Computed values

[GFN1-xTB (tight binding)] rock-salt titanium(III) nitride, uniaxially strained by +0.75% along [110]: lowest optical phonon frequency at Γ (imaginary shown as negative) = 281.9 cm⁻¹
[DFT-r2SCAN] SnGeSi₂O₈ in Cmmm: lowest optical phonon frequency at Γ (imaginary shown as negative) = 165.7 cm⁻¹
[Stillinger-Weber (force field)] MoSe2, sheet, +3% biaxial strain in its plane: lowest optical phonon frequency at Γ (imaginary shown as negative) = 166.4 cm⁻¹
[GFN1-xTB (tight binding)] ordered NbS₁.₅Se₀.₅ in P3m1 (remark: doubtful: it relaxed to a cell whose proportions differ from the given one's by over 8%): lowest optical phonon frequency at Γ (imaginary shown as negative) = -47.57 cm⁻¹
[MACE-MPA-0 (machine-learned potential)] Ni₂InSn in Fm3̄m: lowest optical phonon frequency at Γ (imaginary shown as negative) = 54.84 cm⁻¹
[MACE-MPA-0 (machine-learned potential)] Hg₅S₂SeTe₂ in I4mm: lowest optical phonon frequency at Γ (imaginary shown as negative) = -36.83 cm⁻¹
[DFT-PBE] Sr₃HfTi₂O₉ in P4/mmm: lowest optical phonon frequency at Γ (imaginary shown as negative) = -216.2 cm⁻¹
[DFT-PBE] stannic selenide (SnSe₂), two-dimensional (2D) nanosheet, in-plane strain: -1.2%, biaxial: lowest optical phonon frequency at Γ (imaginary shown as negative) = 105.5 cm⁻¹
[DFT-PBE] LaY in P-6m2: lowest optical phonon frequency at Γ (imaginary shown as negative) = 58.34 cm⁻¹
[DFT-r2SCAN] InSn in P63/mmc, +1% biaxial strain in the (11-20) plane: lowest optical phonon frequency at Γ (imaginary shown as negative) = 74.14 cm⁻¹
[PET-OMAD-S+D3(BJ) (machine-learned potential)] BaPbSn₂O₆ in Amm2: lowest optical phonon frequency at Γ (imaginary shown as negative) = -35.41 cm⁻¹
[PET-MAD-S 1.6 (machine-learned potential)] WRuC in R3m: lowest optical phonon frequency at Γ (imaginary shown as negative) = 152.8 cm⁻¹
[PET-OMat-S (machine-learned potential)] CoNiSi₂ in P4/mmm: lowest optical phonon frequency at Γ (imaginary shown as negative) = 106.2 cm⁻¹
[PET-MAD-S 1.6 (machine-learned potential)] Ba2Li2CS in P-6m2: lowest optical phonon frequency at Γ (imaginary shown as negative) = 52.55 cm⁻¹
[PET-OMAD-S (machine-learned potential)] Sc₆InAlN₈ in P4̄2m: lowest optical phonon frequency at Γ (imaginary shown as negative) = 113.3 cm⁻¹
[SevenNet-l3i5 (machine-learned potential)] Sr₂ZrRuO₆ in P4/mmm: lowest optical phonon frequency at Γ (imaginary shown as negative) = -133.4 cm⁻¹
[DFT (LDA)] ordered Sn₀.₅Si₀.₅O₂ in Cmmm: lowest optical phonon frequency at Γ (imaginary shown as negative) = 98.36 cm⁻¹
[DFT-PBEsol] YCd3 in Fm-3m, at 3 GPa: lowest optical phonon frequency at Γ (imaginary shown as negative) = 109.4 cm⁻¹
[SevenNet-0 (machine-learned potential)] RuCoNiAl₆ in P3m1: lowest optical phonon frequency at Γ (imaginary shown as negative) = 79.61 cm⁻¹
[revPBE] Cu3Cl2Br in Immm: lowest optical phonon frequency at Γ (imaginary shown as negative) = -58.33 cm⁻¹
[PET-OMat-S (machine-learned potential)] GaAl₂AsSb₂ in Imm2, pressurized to 3 GPa: lowest optical phonon frequency at Γ (imaginary shown as negative) = 58.23 cm⁻¹
[PET-OMat-S (machine-learned potential)] CoRuGeSi in P2₁: lowest optical phonon frequency at Γ (imaginary shown as negative) = 129.1 cm⁻¹
[PET-MAD-S 1.6 (machine-learned potential)] Y₃Sc₂InN₆ in P3m1: lowest optical phonon frequency at Γ (imaginary shown as negative) = 77.84 cm⁻¹
[DFT-r2SCAN] lanthanum orthotantalate (LaTaO₄) in P2/c, uniaxially strained by +1% along [001]: lowest optical phonon frequency at Γ (imaginary shown as negative) = 100.8 cm⁻¹
[PET-MAD-S 1.6 (machine-learned potential)] HfVRe in Imma: lowest optical phonon frequency at Γ (imaginary shown as negative) = 117.1 cm⁻¹
[PBE+D3(BJ)] InGaO3 in R-3, +2% biaxial strain in the (0001) plane: lowest optical phonon frequency at Γ (imaginary shown as negative) = 126.4 cm⁻¹
[MACE-MPA-0+D3(BJ) (machine-learned potential)] BaPbTi₂O₆ in Amm2, using the BaPbSn₂O₆ cell parameters: lowest optical phonon frequency at Γ (imaginary shown as negative) = -186.3 cm⁻¹
[PET-OMat-S (machine-learned potential)] Ta₂SiS in Amm2: lowest optical phonon frequency at Γ (imaginary shown as negative) = -70.33 cm⁻¹
[MACE-MPA-0 (machine-learned potential)] SrCaHf2O6 in I-42m: lowest optical phonon frequency at Γ (imaginary shown as negative) = -127.4 cm⁻¹
[PET-OMat-S (machine-learned potential)] Na₃Hg in Fm3̄m: lowest optical phonon frequency at Γ (imaginary shown as negative) = 56.49 cm⁻¹
[DFT-PBE] diamond (carbon), +4.5% strain along [001], no Poisson relaxation: lowest optical phonon frequency at Γ (imaginary shown as negative) = 1209 cm⁻¹, direction-averaged optical dielectric constant = 5.952, n∞ (orientational average) = 2.440, birefringence (ne − no) = 0.108 [lab value: unstrained C (diamond, Fd-3m): electronic permittivity = 5.66 (square of optical refractive index), refractive index = 2.4195 (at 589 nm); unstrained C (graphite, P63/mmc): size of the birefringence = 0.5 (single crystal)]
[MACE-MPA-0 (machine-learned potential)] HfSnGe₂O₈ in Cm: lowest optical phonon frequency at Γ (imaginary shown as negative) = 82.59 cm⁻¹